Computed values

formula; symmetry; theory; resistivity times mean free path, ρλ (along c) [10⁻¹⁶ Ω m²]
Ru5Ni; P-6m2; r2SCAN meta-GGA; 6.962